| Formula | Symmetry | Method | Remark | ΔE_mix vs. Pm AlB3PAs3 and Pm AlB3PSb3 [meV per atom] |
|---|---|---|---|---|
| AlB3PSb2As | Pm, monoclinic | PET-MAD-S 1.6 (machine-learned potential) | doubtful: the cell and its end members may not have kept one structure | -57.48 |